Within DFT (r2SCAN), Ba₂ZnAsBi (P2₁/m) ((010) plane strained biaxially by -1%) is found to have a strain energy per atom of 1.424 meV/atom and a ⟨σ_∥⟩ (tension positive) of -0.566 GPa.